YbC2 (space group I4/mmm), (001) surface, ending in C over Yb by r2SCAN → azimuthally averaged tensile surface stress 1.0 N/m
tetragonal ZnAs2 (space group P43212), O-on-As substitution, site multiplicity 8, Wyckoff letter b, coordinates 0.0, 0.98, 0.87 by r²SCAN with HSE06 band edges → (0/1+) level relative to the valence band maximum 0.62 eV, (0/1+) level's depth below the conduction band minimum 1.11 eV, (1−/0) level relative to the valence band maximum 0.90 eV, (1−/0) level's depth below the conduction band minimum 0.84 eV
monoclinic Cu(ClO4)2·8H2O (space group P21/c) by r²SCAN+rVV10 → magnetization 0.035 T
orthorhombic Ti6SiN4 (130) surface (space group Cmcm), terminated by a half layer of Si over Ti by r2SCAN → surface energy 1.6 J/m²